Calculated properties

Q: What does PBEsol on rescaled r²SCAN geometries give for F bound to the Ti vacancy in Ti5Si3 (P63/mcm) (most stable of the nonequivalent Ti vacancy sites, F neighboring 5 Ti) (remark: not checked against measurements; includes the vacancy's move to another kind of site; a site further from the vacancy may bind it more)?
A: The binding energy of interstitial F to the vacancy (positive if they attract, without zero-point energy) is -0.10 eV and the binding energy of interstitial F to the vacancy (positive if they attract, with zero-point energy from r2SCAN) is -0.10 eV.